Calculated properties

crystal	system	method	d_NN(S–C) at q = -1 [Å]	S displacement from the ideal lattice site, charge state -1 [Å]
diamond (carbon)	point defect S_C	r2SCAN meta-GGA	1.69	0.29